DFT results

GaInO₄Zn in P2/m, W dopant on a Ga site (W_{Ga}), ordered cations, ground-state configuration in each charge state | HSE06 (remark: the supercell may bias an open shell's anisotropy; not checked against measurements) | (+3/+2) charge transition level above the VBM at -1.5% hydrostatic volume change 2.146 eV | (+3/+2) charge transition level above the VBM at +1.5% hydrostatic volume change 2.317 eV | (+3/+2) charge transition level above the VBM at -2% biaxial strain in the (001) plane 2.287 eV | (+3/+2) charge transition level above the VBM at +2% biaxial strain in the (001) plane 2.204 eV | thermodynamic transition level ε(+3/+2) relative to the valence band maximum, uniaxial stress along [100] giving -1% strain 2.213 eV | thermodynamic transition level ε(+3/+2) relative to the valence band maximum, uniaxial stress along [100] giving +1% strain 2.251 eV
amorphous TiO₂ with one added Li atom, charge state +1, averaged over cells | DD-PBE0 on r²SCAN geometries (remark: not checked against measurements; a learned potential made the glass) | effective migration barrier over 10 Å, measured from the lowest site 1.30 eV